1. TlCuFeSe2 (I-4m2): r2SCAN current spin polarization P (maximized over direction) 0.0 %, maximum altermagnetic spin splitting 0.00 eV, average altermagnetic spin splitting 0.000 eV
2. LaCuSe2 (P21/c): PBE total magnetic moment per atom 0.00 μ_B/atom
3. Ni2ZrTe2 (P-4m2), nonmagnetic calculation: r2SCAN volume per atom 21.6 A^3/atom
4. MgPd2Sb (Fm-3m): r2SCAN total magnetic moment per atom 0.00 μ_B/atom
5. Fe8Co7Rh3 (P4/mbm): r2SCAN total magnetic moment per atom 2.23 μ_B/atom
6. FeHf(PO4)2 (C2/m): r2SCAN+U volume per atom 12.1 A^3/atom
7. BaLu2O4 (Cmcm): r2SCAN mass density 8.72 g/cc, energy relative to competing phases 45 meV/atom, atomization energy per atom 6.68 eV atom⁻¹
8. BaCaSn (P-62m): r2SCAN computed band gap 0.00 eV
9. strontium diiodide (I41/amd): r2SCAN+rVV10 total magnetic moment per atom 0.00 μ_B/atom
10. RbNiF4 (P21/c): r2SCAN+U computed E_g^dir 1.56 eV
11. GdInSe2 (R-3m): r2SCAN+rVV10 site magnetic moment (max.) 7.00 μ_B, saturation magnetisation μ_0M_s 0.00 T, lowest energy among non-FM spin configurations, referenced to FM -3 meV per magnetic atom
12. Cs2Mn3F8 (P-3m1): r2SCAN+U (remark: the magnetic order is undecided) total magnetic moment per atom 0.38 μ_B/atom
13. Cs2HgNiBr6 (P-6m2): r2SCAN computed E_g^dir 2.21 eV
14. Rb2HgTe (Fm-3m): r2SCAN+rVV10 volume per atom 38.5 A^3/atom
15. Mn(OH)F (Pmn21): r2SCAN+U total magnetic moment per atom 0.00 μ_B/atom
16. Tl2Cd3Se4 (Pmc21): r2SCAN+rVV10 volume per atom 29.4 A^3/atom
17. AlCl3-type chromic chloride: r2SCAN+U (remark: the magnetic order is undecided) site magnetic moment (max.) 2.75 μ_B, saturation magnetisation μ_0M_s 0.37 T, lowest energy among non-FM spin configurations, referenced to FM 0.0 meV per magnetic atom [experiment: CrCl3 (phase not stated): saturation magnetisation 0.388 T (1.5 K); CrCl3 (vacancy-ordered CdCl2 type): ordered moment 3 μB (for Cr)]
18. Ti3Se3SCl4 (P1): HSEsol total magnetic moment per atom 0.00 μ_B/atom
19. Cs4PbMnTe4 (I-4): PBE volume per atom 46.7 A^3/atom
20. Cs2AgAuCl6 (P4/mmm): r2SCAN+rVV10 total magnetic moment per atom 0.00 μ_B/atom
21. CuBeInS3 (P21): HSE06 computed band gap 2.16 eV
22. Y3Sn (Pm-3m): r2SCAN ΔH_f -0.46 eV atom⁻¹
23. RbGd2AgS4 (Cmcm): r2SCAN+rVV10 ΔH_f -1.83 eV atom⁻¹
24. orthorhombic zinc germanium dinitride: PBE total magnetic moment per atom 0.00 μ_B/atom
25. zircon-type calcium chromate(VI): r2SCAN mass density 3.17 g/cc, energy relative to competing phases -173 meV/atom, atomization energy per atom 5.35 eV atom⁻¹ [experiment: density 3.22 g/cm³ (293 K)]
26. Mg4Mn5(AsO4)6 (Pc): r2SCAN+U (remark: the magnetic order is undecided) site magnetic moment (max.) 4.28 μ_B, saturation magnetisation μ_0M_s 0.12 T, lowest energy among non-FM spin configurations, referenced to FM -6 meV per magnetic atom
27. Mg3Rh5B2 (P4/mbm): PBE total magnetic moment per atom 0.00 μ_B/atom
28. Zr6TcSn2 (P-62m): r2SCAN ΔH_f -0.44 eV atom⁻¹
29. sodium metaborate (R-3m): HSE06 computed E_g^dir 6.15 eV
30. LiLuPtAl (F-43m): r2SCAN total magnetic moment per atom 0.00 μ_B/atom
31. Pa2Cu (R-3m): optB86b-vdW computed band gap 0.00 eV
32. A15 W3Si (Pm-3n): r2SCAN volume per atom 14.8 A^3/atom